| Crystal | Space group | System | Theory | Remark | Result |
|---|---|---|---|---|---|
| CrCo2Sn | Fm-3m | - | DFT (PBEsol) | - | single-crystal elastic constant C12 169.9 GPa; single-crystal elastic constant C44 121.8 GPa; maximum site-projected spin moment 2.216 Bohr magnetons; ν_VRH 0.320; longitudinal sound speed in the polycrystalline material 5.763 km/s; polycrystalline transverse sound velocity 2.967 km/s |
| W2MoSi5C8 | R3m | - | r2SCAN meta-GGA | - | calculated bandgap 0.0 eV |
| CrHg3 | I4/mmm | - | HSE06 hybrid DFT | not the ground state | formation energy per atom 0.1 eV/atom |
| La3Ni2Ge2 | Immm | - | DFT (PBEsol) | without LO-TO splitting | ω_max(Γ) 225 cm^-1 |
| La4PdAg3 | Pmm2 | +0.75% biaxial strain in the (001) plane | TASK | - | average DOS within approximately ±0.2 eV of the Fermi level 0.745 states/eV per atom |
| LiMn3C | Pm-3m | - | MS-PBEl | doubtful | V/N 12 Å^3/atom |
| ordered Hf1.5Ti0.5Ru | Amm2 | - | HSE06 hybrid DFT | doubtful: it includes the strain energy of another functional's geometry | formation energy per atom -0.6 eV/atom |
| RbCuAlF6 | P312 | - | DFT (PBEsol) | - | net spin moment 0.1 μ_B/atom |